We ran DFT-PBEsol on Pd$_{5}$Zn in Cmmm, no. 65 and found that its formation energy per atom is -0.23 eV per atom.